{"formula": "Cs3AgF5", "sg": "P4/mbm", "xc": "DFT (r2SCAN)", "Ag magnetic moment [Bohr magnetons]": 0.53}